According to rev-vdW-DF2//r²SCAN+rVV10, O$_3$ adsorbed at the bare (101) facet of anatase-phase TiO$_2$ (coverage 0.86 per nm², intact) has an adsorption energy (negative if bound) of -0.46 eV.
According to r²SCAN+rVV10//rev-vdW-DF2, MoF$_6$(ads) on Si-terminated MoSi$_2$(112), tetragonal phase (remark: the same calculation in rev-vdW-DF2 missed its lab check) has an adsorption energy (negative if bound) of -3.16 eV and a formation energy (against Mo(s), HF(g) and H2(g)) of -4.70 eV.
At the r²SCAN+rVV10 level, SiH$_4$ adsorbed on unpassivated 4H-SiC(11-20) (coverage 0.93 per nm², intact) (remark: this method missed its lab check; at best metastable, as a reacted form is lower in r2SCAN+rVV10) shows an adsorption energy (negative if bound) of -0.64 eV.
At the r²SCAN+rVV10 level, Co(MeCp)2 adsorbed on hydroxylated α-Al2O3(0001), with 15.3 bridging OH per nm² (coverage 0.73 per nm², intact) (remark: not checked against measurements) shows an adsorption energy (negative if bound) of -0.81 eV.
According to r²SCAN+rVV10, H$_2$S(ads) on bare monoclinic-phase HfO$_2$(001) (coverage 0.95 per nm², intact) (remark: not checked against measurements; the surface is metastable, as it has a lower form; at best metastable, as a reacted form is lower in r2SCAN+rVV10) has an adsorption energy (negative if bound) of -1.07 eV.
According to RPBE-D3//r²SCAN+rVV10, ZrCp(NMe2)3 adsorbed on β-Si3N4(0001) with 6.0 NH2 and 6.0 NH per nm² (coverage 0.67 per nm², intact) (remark: not checked against measurements) has an adsorption energy (negative if bound) of -0.98 eV.
At the ωB97M-V//r²SCAN+rVV10 level, H$_2$O$_2$ at the mono-H-terminated Si(111) surface, one H per topmost Si (coverage 0.87 per nm², intact) (remark: not checked against measurements; at best metastable, as a reacted form is lower in r2SCAN+rVV10) shows an adsorption energy (negative if bound) of -0.20 eV.
According to vdW-DF2, W(NtBu)2(NMe2)2 adsorbed on Ru(0001), with a full layer of H in fcc hollows (coverage 0.63 per nm², intact) (remark: not checked against measurements) has an adsorption energy (negative if bound) of -0.84 eV.
According to r²SCAN+rVV10, hexane adsorbed on α-cristobalite SiO2(101) with 4.9 single silanols per nm² (coverage 0.61 per nm², intact) (remark: this method missed its lab check) has an adsorption energy (negative if bound) of -0.50 eV.
At the RPA@PBEsol//r²SCAN+rVV10 level, hydroxylated monoclinic ZrO$_2$(-111) (4.5 bridging OH per nm²) with adsorbed CO (coverage 0.75 per nm², intact) (remark: not checked against measurements) shows an adsorption energy (negative if bound) of -0.33 eV.
At the optB88-vdW//rev-vdW-DF2 level, SiH2I2 adsorbed on Ni/Si-terminated NiSi(010) (axes b < a < c) (remark: the same calculation in rev-vdW-DF2 missed its lab check; some starts fell apart, so it may be short-lived) shows an adsorption energy (negative if bound) of -1.18 eV and a formation energy (against HI(g), SiH4(g) and H2(g)) of -2.55 eV.
According to ωB97M-V//r²SCAN+rVV10, AlMe3 adsorbed on a free monolayer of MoS2, with one top S in 16 missing (coverage 0.72 per nm², intact) (remark: not checked against measurements; counts from the monomer, though the vapour can be largely dimers) has an adsorption energy (negative if bound) of -0.72 eV.
At the optB88-vdW//rev-vdW-DF2 level, Hhfac adsorbed on Rh(111) (Hhfac: hexafluoroacetylacetone (enol)) (remark: the same calculation in rev-vdW-DF2 missed its lab check) shows an adsorption energy (negative if bound) of -1.96 eV and a formation energy (against H2O(g), CH4(g), HF(g) and H2(g)) of 7.58 eV.
According to ωB97M-V//r²SCAN+rVV10, CoCp(CO)2 adsorbed on bare bixbyite Y2O3(111) (coverage 0.52 per nm², intact) (remark: not checked against measurements) has an adsorption energy (negative if bound) of -1.98 eV.
According to r²SCAN+rVV10, Mo(CO)6 adsorbed on bare β-Mo2N(001) (coverage 0.69 per nm², intact) (remark: this method missed its lab check; the surface is metastable, as it has a lower form; at best metastable, as a reacted form is lower in r2SCAN+rVV10) has an adsorption energy (negative if bound) of -3.70 eV.
At the vdW-DF2 level, Ta(NtBu)(NEt2)3 adsorbed on bare W(110) (coverage 0.67 per nm², intact) (remark: the same calculation in r2SCAN+rVV10 missed its lab check) shows an adsorption energy (negative if bound) of -0.37 eV.
At the RPBE//rev-vdW-DF2 level, SiH$_4$ on Mo(110) with 10.7 preadsorbed F atoms per nm² (1.12 nm² cell) (remark: the same calculation in rev-vdW-DF2 missed its lab check on clean surfaces; the layer rearranges into a higher form than its reference, and a lower one may exist; an adsorbed state may be short-lived; it may split as it lands; the layer has a lower arrangement that the search missed) shows an adsorption energy (negative if bound) of -0.56 eV and a change in adsorption energy from the clean surface (positive if weaker) of 1.27 eV.
At the rev-vdW-DF2//r²SCAN+rVV10 level, ZnMe2 adsorbed on bare Ge(100), with buckled dimers (p(2×2)) (coverage 0.78 per nm², intact) (remark: the same calculation in r2SCAN+rVV10 missed its lab check; at best metastable, as a reacted form is lower in r2SCAN+rVV10) shows an adsorption energy (negative if bound) of -0.52 eV.
At the r²SCAN+rVV10 level, an enolic acetylacetone molecule adsorbed on a clean GaN(10-10) slab (coverage 1.01 per nm², intact) (remark: not checked against measurements; at best metastable, as a reacted form is lower in r2SCAN+rVV10) shows an adsorption energy (negative if bound) of -2.54 eV.
According to RPBE//rev-vdW-DF2, TaBr4 adsorbed on N-terminated ε-TaN(10-11) (remark: the same calculation in rev-vdW-DF2 missed its lab check; some starts fell apart, so it may be short-lived) has an adsorption energy (negative if bound) of -3.45 eV and a formation energy (against Ta(s), HBr(g) and H2(g)) of -5.90 eV.
According to ωB97M-V//r²SCAN+rVV10, HBr/α-MoO$_3$(010) (clean surface) (coverage 0.77 per nm², intact) (remark: not checked against measurements) has an adsorption energy (negative if bound) of -0.18 eV.
According to rev-vdW-DF2, HfI$_4$ on unpassivated TiN(100) (coverage 0.86 per nm², intact) (remark: the same calculation in r2SCAN+rVV10 missed its lab check) has an adsorption energy (negative if bound) of -3.46 eV.